Computed values

Ti2CuAl (space group P21/m), (001) surface, 7.5 Å film
functional: DFT (r2SCAN)
mean nearest-neighbor separation: 2.614 Å
film thickness measured between the outermost atomic centers: 5.459 Å
smallest interatomic separation: 2.536 Å

tetragonal ScZrRuCo (space group P4mm, no. 99)
functional: MACE-MPA-0 (machine-learned potential)
lowest optical phonon frequency at Γ (imaginary shown as negative): 110.4 cm⁻¹

orthorhombic FeAsO4 (space group Pmn21, no. 31), Sn atom occupying a Fe lattice site, 1 out of 4
functional: PBEsol+DMFT
remark: not the ground state
largest persistent d-electron local moment in the paramagnet: 4.760 Bohr magnetons
largest equal-time local magnetic moment of any d shell: 4.783 Bohr magnetons

monoclinic CuZnF5 (space group C2/c, no. 15), Cl atom occupying a F lattice site (site 1 of 3), 1 out of 20
functional: DFT-PBEsol
remark: not the ground state; doubtful: the moment doesn't fit the electron count, so bands are partly filled on this k-mesh
near-Fermi-level density of states (DOS, window half-width ≈ 0.4 eV): 0.314 states/eV per atom
spin polarization near the Fermi level: 25.98 %
net spin magnetisation per cell: 4.165 Bohr magnetons
maximum site-projected spin moment: 0.756 Bohr magnetons

MgLaAg2 (space group P63/mmc)
functional: DFT-PBEsol
near-Fermi-level density of states (DOS, window half-width ≈ 0.2 eV): 0.850 states/eV per atom

L21 ScNi2Al
functional: DFT (r2SCAN)
V/N: 14 Å3/atom

MnP-type MoAs (space group Pnma, no. 62)
functional: DFT (r2SCAN)
near-Fermi-level density of states (DOS, window half-width ≈ 0.4 eV): 0.604 states/eV per atom
Voigt–Reuss–Hill shear modulus: 87.28 GPa
modulus of elasticity (Hill average): 225.2 GPa
ν (Hill average): 0.290
longitudinal acoustic velocity (polycrystalline average): 5.818 km s⁻¹
isotropic aggregate VS: 3.163 km s⁻¹

Sc2ZnAl3 (space group R-3m), Hf substituting for Sc, 1 in 8
functional: BEEF-vdW
near-Fermi-level density of states (DOS, window half-width ≈ 0.4 eV): 0.675 states/eV per atom

Mo3VTe8 (space group P-6m2), neutral Mo vacancy (site 1 of 2), 36-atom cell
functional: DFT (LDA)
remark: doubtful: the moment doesn't fit the electron count, so bands are partly filled on this k-mesh
net spin magnetisation per cell: 2.612 Bohr magnetons
maximum site-projected spin moment: 1.169 Bohr magnetons

TaSi2 (space group P3112), Sn substituting for Si, 1 in 18
functional: OFR2
near-Fermi-level density of states (DOS, window half-width ≈ 0.4 eV): 0.300 states/eV per atom

triclinic KZnB3O6 (space group P-1, no. 2), Bi atom occupying a Zn lattice site, 1 out of 4
functional: r2SCAN+D4
substitutional energy: 2.8 eV

orthorhombic IrGe4 (space group Ccce, no. 68)
functional: r2SCAN+SOC
remark: doubtful: it includes the strain energy of another functional's geometry
formation energy: 0.0 eV per atom

monoclinic Cd2Zn3Se2Te3 (space group Cm, no. 8)
functional: hybrid DFT (HSE06)
calculated largest Eg near the Fermi energy: 1.768 eV
calculated HOMO-LUMO gap: 1.768 eV

TaFe (space group Pm-3m), neutral Ta vacancy, 32-atom cell
functional: SOGGA
near-Fermi-level density of states (DOS, window half-width ≈ 0.4 eV): 0.826 states/eV per atom
spin polarization near the Fermi level: 48.61 %
net spin magnetisation per cell: 10.78 Bohr magnetons
maximum site-projected spin moment: 1.073 Bohr magnetons

orthorhombic Pd2B (space group Pnnm, no. 58)
functional: DFT (r2SCAN)
near-Fermi-level density of states (DOS, window half-width ≈ 0.4 eV): 0.249 states/eV per atom

orthorhombic La2Ag4ZnAl3 (space group C222, no. 21)
functional: hybrid DFT (HSE06)
near-Fermi-level density of states (DOS, window half-width ≈ 0.4 eV): 0.557 states/eV per atom

orthorhombic Tl2PdClBr3 (010) (space group Amm2, no. 38), slab thickness = 15.2 Å
functional: DFT-PBEsol
surface energy per unit area: 0.2 J/m^2

trigonal Cs3Bi2Cl9 (0001) (space group P321, no. 150), slab thickness = 9.4 Å
functional: N12-SX
remark: doubtful: it includes the strain energy of another functional's geometry
surface energy per unit area: 0.0 J/m^2

monoclinic Tl3SeF (010) (space group P21/m, no. 11), slab thickness = 6.3 Å
functional: AM05
electron affinity χ: 3.0 eV

AlB2-type CrB2 (space group P6/mmm, no. 191), Ti atom occupying a Cr lattice site, 1 out of 8
functional: hybrid DFT (HSE06)
remark: doubtful: it includes the strain energy of another functional's geometry
substitutional energy: -2.6 eV

hexagonal SrPtCu4 (space group P-6m2, no. 187), Eu atom occupying a Sr lattice site, 1 out of 6
functional: DFT (r2SCAN)
near-Fermi-level density of states (DOS, window half-width ≈ 0.4 eV): 0.479 states/eV per atom
spin polarization near the Fermi level: 42.37 %
net spin magnetisation per cell: 6.994 Bohr magnetons
maximum site-projected spin moment: 6.759 Bohr magnetons

orthorhombic WSTe (space group Imm2, no. 44), sheet, 1L nanosheet
functional: DFT (r2SCAN)
calculated energy gap: 1.3 eV

triclinic Rb2Al2Se3S (space group P1, no. 1)
functional: DFT (r2SCAN)
hole effective mass (harmonic mean over directions): 1.392 m₀
50th-percentile optical transition energy: 7.106 eV
excess enthalpy over a mechanical mixture of C2/c RbAlS2 and C2/c RbAlSe2: 1.963 meV per atom

triclinic SnMoS2Se2 (space group P1, no. 1), Sb atom occupying a S lattice site (site 1 of 4), 1 out of 12
functional: r2SCAN+rVV10
near-Fermi-level density of states (DOS, window half-width ≈ 0.4 eV): 0.304 states/eV per atom

tetragonal LiBiF4 (001) (space group I41/a, no. 88), slab thickness = 11.2 Å
functional: DFT (r2SCAN)
surface energy per unit area: 0.6 J/m^2

tetragonal Ta8Pt (space group I4/mmm, no. 139), neutral H in an interstitial position, 27 atoms per supercell
functional: DFT (r2SCAN)
maximum host-atom displacement Δr_max: 0.051 Å

BaSrCdAs2 (space group Cmc21), (100) surface, 6.7 Å film
functional: DFT (r2SCAN)
electron affinity χ: 3.0 eV

tetragonal ordered In0.4Al0.6Sb (100) (space group I-4m2, no. 119), slab thickness = 8.9 Å
functional: MGGAC
electron affinity χ: 4.1 eV

orthorhombic SeO2 (space group Pmc21, no. 26)
functional: HSE06+D3
strong-absorption onset (α = 10 μm⁻¹): 5.686 eV
reflectivity R(λ = 589 nm): 9.828 %
refractive index n (λ = 589 nm): 1.913
imaginary part of the refractive index at 589 nm: 0.000
refractive index n (λ = 193 nm): 2.405
imaginary part of the refractive index at 193 nm: 0.895
measured: SeO2 (P42/mbc): refractive index = 1.76 (at 589 nm)

tetragonal VPd (001) (space group P4/nmm, no. 129), slab thickness = 11.9 Å
functional: PET-OMat-S (machine-learned potential)
surface energy per unit area: 1.4 J/m^2

tetragonal CoAu8 (100) (space group I4/mmm, no. 139), slab thickness = 4.3 Å
functional: DFT (r2SCAN)
remark: not the ground state; doubtful: the reference from which the result counts may be unsound
surface energy per unit area: 1.1 J/m^2

Na2AuSn3 (space group P63/mmc)
functional: DFT (r2SCAN)
formation energy: -0.3 eV per atom